{"formula": "tetragonal CuLiNaPS4", "sg": "I-4, #82", "case": "biaxially strained by -0.8% in the (001) plane", "xc": "HISS", "calculated Eg^dir [eV]": 3.956}
{"formula": "B2 RuV", "sg": "Pm-3m, #221", "case": "uniaxial strain ∥ [111]: +4.5%, transverse dimensions constant", "xc": "OFR2", "density of states within about 0.2 eV of the Fermi energy [states/eV per atom]": 1.754, "avg. Fermi velocity vF [10⁵ m/s]": 2.786, "elastic strain energy [meV atom⁻¹]": 30.70, "uniaxial stress σ (positive in tension) [GPa]": 15.56}
{"formula": "tetragonal ordered Cd0.8Zn0.2Se", "sg": "I-4m2, #119", "xc": "AM05", "volume per atom [A^3/atom]": 27.6}
{"formula": "orthorhombic Ga5N3PAs", "sg": "Imm2, #44", "xc": "PET-OMAD-S (machine-learned potential)", "Voigt–Reuss–Hill shear modulus [GPa]": 58.34, "VRH Young's modulus [GPa]": 151.1, "Poisson's ratio (Hill)": 0.295, "Vickers hardness HV from an empirical formula [GPa]": 8.810, "longitudinal acoustic velocity (polycrystalline average) [km s⁻¹]": 6.002, "shear sound speed (polycrystalline) [km s⁻¹]": 3.236}